Calculated properties

compound	symmetry	system	functional	remark	result
rock-salt YSb(001) slab	Fm-3m	thickness t = 12.2 Å	DFT-PBEsol	-	surface energy 0.64 J/m2
NiCu2Al	R3m	-	PET-OMat-S (machine-learned potential)	-	bulk modulus 136 GPa
BeTlBr3(001) slab	C2/m	thickness t = 10.8 Å	HISS+SOC	-	electron affinity 2.98 eV
Fr4HgP2	C2/m	-	DFT-HSE06	-	calculated band gap 0.84 eV
LaCu10In	Pmmm	neutral copper monovacancy (V_Cu) (site 1 of 5), 24-atom supercell, elemental reference states	SCAN+rVV10	doubtful: it includes the strain energy of another functional's geometry	formation energy 0.78 eV
Ba4Sr2Ca3(001) slab	C2/m	thickness t = 9.9 Å	DFT-PBEsol	-	density of states within about 0.2 eV of the Fermi level 1.524 states/eV per atom
chalcopyrite CuBS2	-	rhenium at the copper position (Re_Cu), 25% Re doping	DFT-r2SCAN	-	calculated gap between filled and empty levels 0.000 eV
auricupride (AuCu3)	-	hafnium at the gold position (Hf_Au), 1 of 8 replaced	r²SCAN+SOC	-	substitution energy 0.24 eV
CdZnGeO4	Cm	neutral cadmium monovacancy (V_Cd) (5-fold site), 28-atom supercell	vdW-DF-C09	-	calculated widest gap near the Fermi level 1.136 eV; calculated gap between filled and empty levels 0.000 eV
InAu3Sn	Pmmn	-	DFT-r2SCAN	-	density of states within about 0.2 eV of the Fermi level 0.394 states/eV per atom
RuFeIr4(110) slab	Pmmm	thickness t = 6.5 Å	DFT-PBEsol	-	surface energy 2.61 J/m2
Cs2PtCl4	P4/mmm	copper at the platinum position (Cu_Pt), 1 of 4 replaced	DFT-r2SCAN	-	net spin moment of the cell 1 μB; largest spin moment on one atom 0.555 μB